Compound  Symmetry  Case  Method  Remark  Result
GaNi4N (010)  Cmmm, No. 65  -  r2SCAN  on (010), O next to Ni, H to N  barrier to splitting gaseous H2O in r2SCAN 0.66 eV; barrier to splitting adsorbed H2O in r2SCAN 0.87 eV; transition-state energy for splitting H2O in r2SCAN 0.66 eV; energy of H2O's fragments side by side in r2SCAN 0.47 eV
Ru2Ir2Si3As  P21/c  (100) surface  r2SCAN  on (100), O next to Ru, H to As  barrier to splitting gaseous H2O in r2SCAN 0.64 eV; barrier to splitting adsorbed H2O in r2SCAN 1.16 eV; transition-state energy for splitting H2O in r2SCAN 0.64 eV; energy of H2O's fragments side by side in r2SCAN 0.47 eV
Au2NbTi2B4 (0001)  P-3, No. 147  -  r2SCAN  on (0001), next to Au  barrier to splitting gaseous H2O in r2SCAN 1.28 eV; barrier to splitting adsorbed H2O in r2SCAN 1.56 eV; transition-state energy for splitting H2O in r2SCAN 1.28 eV
Pd17Tl7  P4/mmm  (101) surface  r2SCAN  on (101), O next to Pd and Tl, H to Pd  barrier to splitting gaseous H2O in r2SCAN 0.64 eV; barrier to splitting adsorbed H2O in r2SCAN 1.02 eV; transition-state energy for splitting H2O in r2SCAN 0.64 eV; energy of H2O's fragments side by side in r2SCAN -0.24 eV
Co5FeGe2 (100)  P4/mmm, No. 123  -  r2SCAN  on the FeCo2Ge side of (100), O next to Fe, H to Co and Fe  barrier to splitting gaseous H2O in r2SCAN 0.19 eV; barrier to splitting adsorbed H2O in r2SCAN 0.66 eV; transition-state energy for splitting H2O in r2SCAN 0.19 eV
MoTiTe (001)  I4/mmm, No. 139  -  r2SCAN  on (001), next to Ti  barrier to splitting gaseous H2O in r2SCAN 0.43 eV; barrier to splitting adsorbed H2O in r2SCAN 1.19 eV; transition-state energy for splitting H2O in r2SCAN 0.43 eV; energy of H2O's fragments side by side in r2SCAN -0.46 eV
Zr2Au2N  R-3m  (0001) surface  r2SCAN  on (0001), next to Au  barrier to splitting gaseous H2O in r2SCAN 1.29 eV; barrier to splitting adsorbed H2O in r2SCAN 1.59 eV; transition-state energy for splitting H2O in r2SCAN 1.29 eV
Pd2Rh3Nb (0001)  P-3m1, No. 164  -  r2SCAN  on (0001), next to Pd  barrier to splitting gaseous H2O in r2SCAN 0.91 eV; barrier to splitting adsorbed H2O in r2SCAN 1.29 eV; transition-state energy for splitting H2O in r2SCAN 0.91 eV; energy of H2O's fragments side by side in r2SCAN 0.23 eV
Pt2NiAl  P4/mmm  (111) surface  r2SCAN  on (111), with the saddle 0.27 eV below the gas  barrier to splitting gaseous H2O in r2SCAN 0.00 eV
Au2Ta6C3 (0001)  R-3m, No. 166  -  r2SCAN  on (0001), next to Au  barrier to splitting gaseous H2O in r2SCAN 1.11 eV; barrier to splitting adsorbed H2O in r2SCAN 1.41 eV; transition-state energy for splitting H2O in r2SCAN 1.11 eV; energy of H2O's fragments side by side in r2SCAN 0.53 eV
Au2Ta3C2 (10-10)  P-3m1, No. 164  -  r2SCAN  on (10−10), with the saddle 0.67 eV below the gas  barrier to splitting gaseous H2O in r2SCAN 0.00 eV
CoRuCu  P3m1  (0001) surface  r2SCAN  on the first side of (0001), next to Cu  barrier to splitting gaseous H2O in r2SCAN 0.78 eV; barrier to splitting adsorbed H2O in r2SCAN 1.09 eV; transition-state energy for splitting H2O in r2SCAN 0.78 eV; energy of H2O's fragments side by side in r2SCAN -0.50 eV